Simulation summary

- Ba₂SrSn₃O₉ [P-3m1], on the lattice of Ba2SrTi3O9: GGA-PBE electron effective mass 0.21 m_e
- ordered AlSe₀.₅S₀.₅ [P-6m2], +4.5% biaxial strain in the (0001) plane: r2SCAN+D4 (remark: doubtful) electron effective mass 0.64 m_e
- 4H-zinc sulfide, +1.5% biaxial strain in the (0001) plane: GGA-PBE electron effective mass 0.17 m_e [measured: unstrained ZnS (phase not stated): electron mass 0.28 m_e (at Γ)]
- ordered Si₀.₅Ge₂.₅N₄ [Pm], -1.5% biaxial strain in the (001) plane: PBEsol+D3(BJ) electron effective mass 0.30 m_e
- rock-salt CsF [Fm-3m]: r²SCAN electron effective mass 0.58 m_e
- ScGa2PO7 [Cm]: GGA-PBE electron effective mass 0.47 m_e
- zirconia (ZrO₂) [C2/m]: GGA-PBEsol electron effective mass 2.29 m_e
- Ba2ZrPbO6 [P4/mmm]: GGA-PBEsol electron effective mass 0.29 m_e
- TiSn₃S₈ [R-3m]: r²SCAN electron effective mass 0.59 m_e
- RbBr₂F [P4/mmm]: TPSS electron effective mass 0.38 m_e
- wurtzite-derived zinc silicon nitride, -1.5% uniaxial strain along [010]: GGA-PBE electron effective mass 0.33 m_e
- CdGe₂I₆ [P-3m1], +0.75% shear strain between [11-20] and [1-100]: rev-vdW-DF2 (remark: doubtful) electron effective mass 0.63 m_e
- Rb2TaNbO6 [Fm-3m], on the lattice of K2TaNbO6: SCAN electron effective mass 0.42 m_e
- Ga5AlN6 [P31m], -1% uniaxial strain along [11-20]: LDA electron effective mass 0.19 m_e
- willemite-II silicon nitride, +0.5% biaxial strain in the (111) plane: GFN1-xTB (tight binding) electron effective mass 0.69 m_e [measured: Si3N4 (amorphous): electron mass 0.5 m_e (film, approximate value)]
- BaBiO₂Cl [Cmcm], +2% biaxial strain in the (001) plane: r2SCAN+D4 electron effective mass 0.84 m_e
- ordered Cd₀.₈Hg₀.₂S [Imm2]: WC electron effective mass 0.08 m_e
- Sc₂Sb₂S₃Te₂Se, 2D sheet: AM05 electron effective mass 0.61 m_e
- HfGe₃O₈ [P2]: SCAN electron effective mass 0.34 m_e
- BaCaF2Cl2 [R-3m]: GGA-PBE electron effective mass 1.01 m_e
- AlGa₂As₃ [I-4m2], on the lattice of AlGa2P3: r²SCAN (remark: doubtful) electron effective mass 0.32 m_e
- Cs₃KAg₂As₂ [Pm]: GGA-PBE electron effective mass 0.28 m_e
- PbZn₂I₆ [R3m]: PBE+D3(BJ) electron effective mass 0.41 m_e
- Mg7ZnO8 [P2/m], at 4.5 GPa: PBE+D3(BJ) electron effective mass 0.34 m_e
- RbCs3BrICl2 [P4/mmm]: LDA electron effective mass 0.35 m_e
- YGa₂AlN₄ [Pm]: LDA electron effective mass 0.20 m_e
- Re2Se4Cl5 [P1]: r2SCAN+rVV10 (remark: doubtful) electron effective mass 2.45 m_e
- SnZnS₂ [R3m], on the lattice of SnZnSe2: GLLB-SC electron effective mass 0.47 m_e
- Y₃In₂Al₃N₈ [Cm]: PW91 electron effective mass 0.48 m_e
- CsPt₂Se₃ [R-3m], on the lattice of CsPt2S3: r²SCAN electron effective mass 0.37 m_e
- wurtzite AlN [P63mc], at 3 GPa: PBE+D3(BJ) electron effective mass 0.31 m_e
- cubic perovskite cesium germanium bromide: GGA-PBE electron effective mass 0.14 m_e